Computed values

* interstitial H near the interface of nitrided SiO2 on 4H-SiC(11-20), distance to interface 1 = 5.5 Å, in a-SiO₂, CN(O) = 1 at q = +1, CN(Si) = 1 at q = -1: r2SCAN (remark: one site in one model; its depth differs with its charge; the same calculation in HSE06 missed its lab check) (+1/-1) charge transition level above the VBM of 4H-SiC 1.44 eV